First-principles data

formula, space group, system, method, remark, result
Sn2ZnO3, Pmmn, -, MACE-MPA-0+D3(BJ) (machine-learned potential), -, bulk modulus 36 GPa
rhombohedral LaNiO3, -, "(11-20) surface plane, slab thickness = 5.4 Å", HSEsol, -, largest spin moment on one atom 0.935 μB
Mg3Sc3Rh2, P-62m, "neutral Sc-on-Mg antisite, 24-atom cell, from the pure elements", r2SCAN+SOC, doubtful: it includes the strain energy of another functional's geometry, formation energy 0.24 eV
MnCo3, P-6m2, "(11-20) surface, 4.9 Å film", r²SCAN, -, density of states within about 0.2 eV of the Fermi level 0.663 states/eV per atom; spin polarisation near the Fermi level -50.96 %; largest spin moment on one atom 4.116 μB
MoCr4Ir, "F-43m, cubic", "neutral vacant Mo site, 24-atom host supercell", SCAN, -, density of states within about 0.4 eV of the Fermi level 0.961 states/eV per atom
Ba2DySbS6, "Fm-3m, cubic", -, MACE-MPA-0 (machine-learned potential), -, shear modulus (Hill average) 29.72 GPa; Young's modulus (Hill average) 77.33 GPa; elastic constant C11 124.2 GPa; elastic constant C12 35.13 GPa; elastic constant C44 22.55 GPa; highest zone-centre vibration of the computed cell 381.8 cm⁻¹
K3H2F, "Immm, orthorhombic", "Se incorporated on the F sublattice, substituted fraction x = 1/5", GGA-PBEsol, -, substitution energy 5.17 eV
Zr2GaC, "R3m, rhombohedral", "(11-20) surface plane, slab thickness = 4.9 Å", GGA-PBEsol, -, surface energy 2.13 J/m²
V5GaGe2, I4/mcm, "(101) surface, 8.5 Å film", GGA-PBEsol, -, density of states within about 0.2 eV of the Fermi level 0.879 states/eV per atom
Sc3CoGa3Ge2, "P31m, trigonal", "Cu incorporated on the Ge sublattice, substituted fraction x = 1/6", GGA-PBEsol, -, density of states within about 0.4 eV of the Fermi level 0.361 states/eV per atom
Ba3Au2Zn2P4, "P-3m1, trigonal", "Ga incorporated on the Zn sublattice, substituted fraction x = 1/8", WC, -, density of states within about 0.4 eV of the Fermi level 0.218 states/eV per atom
MgVN2, "R-3m, rhombohedral", -, LDA, -, magnetic moment 0.07 μB per atom
Sc4FeZn3, P4/mmm, "(110) surface, 11.3 Å film", r²SCAN, -, magnetic moment 0.10 μB per atom
VMo3, Immm, "(010) surface, 6.5 Å film", HSE12s, -, work function 4.77 eV
Ta4Rh3, "P6/mmm, hexagonal", "neutral antisite Ta on the Rh sublattice, 28-atom host supercell", r²SCAN, -, density of states within about 0.4 eV of the Fermi level 0.772 states/eV per atom
Hf4SbAs2P, "P-6m2, hexagonal", "In incorporated on the Sb sublattice, substituted fraction x = 1/4", mBEEF, doubtful, substitution energy 1.46 eV
Ag2Cu3Al8, Cmmm, -, r2SCAN+rVV10, -, density of states within about 0.4 eV of the Fermi level 0.239 states/eV per atom
Ta6RhPt5, "Immm, orthorhombic", -, PET-OMat-S (machine-learned potential), -, bulk modulus 232 GPa
HfSiC2, "P-4m2, tetragonal", "P incorporated on the Si sublattice, substituted fraction x = 1/8", r²SCAN, -, lattice constant a 3.269 Å; lattice constant c 4.861 Å; mean distance from the doped site to its 4 nearest neighbours 1.845 Å; change in volume per atom -0.579 %
LaScNiP2, P63mc, "(10-10) surface, 10.4 Å film", HSE, -, work function 3.24 eV
Au4Cu, "I4/mmm, tetragonal", "(101) surface plane, slab thickness = 8.5 Å", SOGGA, -, theoretical band gap 0.00 eV
MnRh2TeO8, P2/m, "neutral He interstitial, 24-atom cell, from the pure elements", GGA-PBEsol, doubtful, formation energy 1.65 eV
copper niobate, "P-1, triclinic", "(100) surface plane, slab thickness = 7.3 Å", r2SCAN+D3(BJ), not the ground state; doubtful: it includes the strain energy of another functional's geometry, surface energy 0.92 J/m²
Co3Ga2Al2, "R-3m, rhombohedral", "(0001) surface plane, slab thickness = 12.8 Å", HISS, -, work function 4.75 eV